crystal & case & theory & remark & lattice thermal conductivity κL at room temperature in the mass-only approximation for defect scattering [W/mK] \\
\hline
3C-CSi & I substitutional on C (I(C)), charge +1, no free-carrier scattering, 1e20 defects/cm³ & PBEsol (partly with r²SCAN force constants) + T-matrix and Boltzmann transport & the same calculation in r2SCAN missed its lab check on dopants that give free carriers; may not be converged in the phonon mesh; from a small supercell, whose images affect the defect strongly & 176 \\